Task: estimate the r2SCAN+rVV10 result for the thallium silver neptunium selenide Tl$_2$Ag$_2$NpSe$_4$ (C2/m).
Answer: Np-projected spin moment magnitude from a calculation with spin-orbit coupling 2.94 μB

Task: estimate the DFT-r2SCAN result for intermetallic PtCu$_4$Zn$_4$ (I4/mmm).
Answer: distance between nearest copper atoms 2.52 Å, distance between nearest zinc atoms 2.58 Å and minimum Pt–Zn interatomic distance 2.65 Å